First-principles data

At the r2SCAN+rVV10 level, ZrO2 in the polar orthorhombic Pca2_1 structure with Gd replacing 3.12% and Ga replacing 3.12% of the cations, charge-balanced by vacancies on 1.56% of the O sites (stress-free, one quasi-random Zr30GdGaO63 cell) (remark: not checked against measurements) shows a Hill bulk modulus of 206 GPa and a Hill shear modulus of 95 GPa.